Calculated properties

1. amorphous HfO₂ with 6.7 OH/nm², reaction O-H* + SiH3Cl → O-SiH3* + HCl, 1.19 nm² cell: r2SCAN+rVV10 (remark: not checked against measurements; one patch of a glass that a learned potential made; other bonds change too) E(adsorbed products) − E(separated reactants) -0.52 eV, overall reaction energy, separated reactants to separated products -0.13 eV, E_des of the gaseous product 0.39 eV
2. clean (100) surface of TiN, reaction [C3H3N2]* + Ru(tmm)(CO)3 → [C3H3N2]Ru(tmm)(CO)2* + CO (Ru(tmm)(CO)3 = tricarbonyl(trimethylenemethane)ruthenium) at a full inhibitor layer of imidazole (bound by imidazole → C3H3N2* + ½ H2; 3.9 per nm²), less one molecule per cell,, 1.78 nm² cell, gas at 10 Pa: transition-state theory on r2SCAN+rVV10 (remark: not checked against measurements; an unconfirmed saddle; with estimated vibrations) Arrhenius activation energy for reaction from the adsorbed state (250 °C) 1.37 eV, log10 of the prefactor of the reaction from the adsorbed state in s⁻¹ at 250 °C 13.1, log k (base 10, k in s⁻¹) for the surface reaction from the adsorbed state at 250 °C -0.1, log10(k_rev/s⁻¹) at 250 °C 7.7, log10 of the reactive sticking probability at 250 °C -6.9
3. (101) surface of α-cristobalite SiO₂ at a coverage of 4.9 OCH₃ nm⁻², reaction OMe* + MoOCl4 → MoOCl4(OMe)* (bound by one of its O in the place of that OMe), 1.63 nm² cell, gas at 10 Pa: transition-state theory on ωB97M-V//r2SCAN+rVV10 (remark: r2SCAN+rVV10 missed its lab check on sticking probabilities; an unconfirmed saddle; with estimated vibrations) Arrhenius activation energy for reaction from the adsorbed state (250 °C) 1.49 eV, log k (base 10, k in s⁻¹) for the surface reaction from the adsorbed state at 250 °C -2.5, log10(k_rev/s⁻¹) at 250 °C 4.4, log10(forward TOF / s⁻¹) at 250 °C, without the back reaction -9.0
4. W (110), bare, MoCl5 adsorbed on a full inhibitor layer of benzenethiol (bound by PhSH → C6H5S* + ½ H2; 2.0 per nm²), 1.48 nm² cell: transition-state theory on r2SCAN+rVV10 (remark: not checked against measurements; the inhibitors move aside, over an unknown barrier; with estimated vibrations) log10(ν_des / s⁻¹) for desorption of the intact molecule at 400 °C 18.7